{"compound": "tetragonal tungsten disilicide", "space_group": "No. 139", "system": "vacancy-mediated Si self-diffusion jump, 2.63 Å hop along (-0.5, -0.5, -0.17) in fractional coordinates", "method": "r2SCAN + a wind-force scattering model", "remark": "this method missed its lab check; the scattering model may not suit this case; the calculated sign isn't robust; its sign is often wrong in transition metals", "K (= Z*_w·ρ, j ∥ jump direction, negative along the electron flow) [μΩ·cm]": 1, "wind-force parameter K = Z*_w ρ for c-axis current (negative when the electron wind pushes the atom along the electron flow) [μΩ·cm]": 48, "electron-wind parameter K, effective wind charge number multiplied by resistivity, current in the basal plane perpendicular to c (negative sign: push along the electron flow) [μΩ·cm]": -15}
{"compound": "reaction CH₂CH* → CH₂* + CH* on Si-terminated MnP-type RhSi(011) (axes b < a < c)", "method": "harmonic transition-state theory on RPBE//rev-vdW-DF2", "log10(k_f/s⁻¹) at 200 °C": -8.1, "log10(k_f/s⁻¹) at 300 °C": -4.7, "log10(k_f/s⁻¹) at 400 °C": -2.3, "log10 of the reverse rate constant in s⁻¹ at 300 °C, per site at unit coverages": 6.1}
{"compound": "aluminum nitride", "system": "interstitial H diffusion, path: the lowest for long-range travel within one plane, charge +1", "method": "DFT-r2SCAN", "remark": "a rival form or path lies close; not checked against measurements", "lowest principal value of the elastic dipole difference, saddle point minus orientation-averaged ground state (positive = expansive) [eV]": -11.6, "middle principal value of the elastic dipole difference between the transition state and the orientational average of the ground state, positive for expansion [eV]": -2.6, "maximum eigenvalue of the elastic dipole difference P_saddle − ⟨P_gs⟩, with ⟨ ⟩ the average over orientations (positive = expansive) [eV]": -1.2}
{"compound": "p(2×2)-reconstructed Si(100) (initially bare, buckled dimers) after an uptake of 10.2 Cl atoms nm⁻²", "system": "one impact of a neutral 25 eV Ar atom, incident along the normal, aimed at a point 0.1 Å from the highest atom, which is Cl, on a line that passes 0.10 Å from Cl 1.0 Å above the top and 1.68 Å from Si at the top, slab at 0 K, depths below the host's highest atom, negative above it", "method": "r2SCAN molecular dynamics", "remark": "one trajectory, not a mean", "total kinetic energy of the slab atoms after 463 fs [eV]": 7.64, "total kinetic energy of the slab atoms after 505 fs [eV]": 7.53}
{"compound": "gaseous SiBr(NMe2)", "system": "name: bromo(dimethylamido)silicon", "method": "binary-encounter-Bethe (BEB) theory on Hartree-Fock orbitals with an ωB97M-V threshold", "remark": "not checked against measurements", "10 eV total electron ionisation (EI) cross-section [Å²]": 0.249, "12 eV total electron ionisation (EI) cross-section [Å²]": 1.08, "15 eV total electron ionisation (EI) cross-section [Å²]": 2.90, "20 eV total electron ionisation (EI) cross-section [Å²]": 6.23, "30 eV total electron ionisation (EI) cross-section [Å²]": 10.8, "50 eV total electron ionisation (EI) cross-section [Å²]": 14.2}
{"compound": "rhombohedral indium gallium zinc oxide", "space_group": "No. 160", "system": "In-site Pt (PtIn), modeled as ordered, 1 x 10^20 defects per cm^3 of charge +1, ignoring phonon scattering by free carriers, mean over all directions", "method": "PBEsol (partly with r2SCAN force constants) + T-matrix and Boltzmann transport", "remark": "the same calculation in r2SCAN missed its lab check on dopants that give free carriers; the defect's scattering is probably a little low; the real, disordered material conducts heat much less well", "κ_ph at room temperature for a 20 nm phonon-boundary scattering length [W/m·K]": 5.09, "κ_ph at room temperature for a 100 nm phonon-boundary scattering length [W/m·K]": 8.87, "κ_ph at room temperature for a 1000 nm phonon-boundary scattering length [W/m·K]": 15.0}
{"compound": "a stack of α-In2Se3-type Ga2Se3 (fourfold side up), α-In2Se3-type Ga2Se3 (fourfold side down) and α-In2Se3-type Ga2Se3 (fourfold side up) (bottom to top) in AcBbA BcCaB CbAaC stacking", "system": "sites lettered from the bottom, anions in capitals", "method": "optB86b-vdW", "remark": "not checked against measurements", "valence band maximum with respect to the top-surface vacuum level [eV]": -4.959, "conduction band edge E_c relative to the vacuum level on the upper side [eV]": -4.307}
{"compound": "one W atom on free-standing pristine monolayer h-BN, at 6% biaxial tension", "method": "RPBE on r2SCAN+rVV10 geometries", "remark": "the same calculation in r2SCAN+rVV10 missed its lab check", "binding energy at the most stable site, relative to the free atom (positive = bound) [eV]": -0.01, "energy of the transition state for crossing the sheet, with the free atom as zero [eV]": 2.21}
{"compound": "amorphous In-Ga oxide (In:Ga = 3:1)", "system": "Ga atom (bonded to 4 O; 3.30 Å from the defect) at interstitial H (charge -1; as a hydroxyl; nearest metals In at 2.7 Å, In at 2.7 Å, In at 2.7 Å, Ga at 2.8 Å and In at 3.2 Å)", "method": "DFT-r2SCAN", "remark": "such values missed their lab check; a learned potential made the glass; metals trap two of the electrons, and in HSE06 such forms are almost never as stable as charge +1; includes a lasting rearrangement of the glass", "⁷¹Ga quadrupolar coupling constant C_Q [MHz]": 15.6, "asymmetry parameter of the nuclear quadrupole interaction": 0.77}
{"compound": "amorphous oxide with a metal composition of In:Ga:Zn = 10:1:1", "system": "Ga atom (bonded to 4 O and 1 H; to 5 O without the defect; 1.75 Å from the defect) at an O vacancy holding two H (charge 0; as two H on metals; the missing O was bonded to 2 In, 1 Ga and 1 Zn; nearest metals Ga at 2.2 Å, Zn at 2.2 Å, In at 2.2 Å, In at 2.3 Å and In at 3.6 Å)", "method": "DFT-r2SCAN", "remark": "such values missed their lab check; a learned potential made the glass", "⁷¹Ga quadrupolar coupling constant C_Q [MHz]": 14.1, "asymmetry parameter of the nuclear quadrupole interaction": 0.31}
{"compound": "hexagonal SrIn₃", "space_group": "No. 194", "system": "r²SCAN geometry", "method": "DFT-r2SCAN", "ballistic conductance per unit area across the (0001) plane [×10¹⁵ S/m²]": 0.640, "ballistic conductance per unit area across the (101̄0) plane [×10¹⁵ S/m²]": 0.440, "ballistic conductance per unit area across the (112̄0) plane [×10¹⁵ S/m²]": 0.456, "ballistic conductance per unit area across the (101̄1) plane [×10¹⁵ S/m²]": 0.601}
{"compound": "reaction GeF₃-GeH₃ + H2O (Ge-Ge cleavage, aqueous, Ge cluster model)", "system": "associative pathway in pure water, 3 extra explicit H2O", "method": "PBE0-D3(BJ)/SMD//B3LYP-D4", "remark": "this method missed its lab check; no saddle was found, so a constrained structure stands in for it", "Gibbs free energy change at 25 °C from the separated reactants to transition state 1 (Ge-O bond-forming step) [kJ mol⁻¹]": 27.8}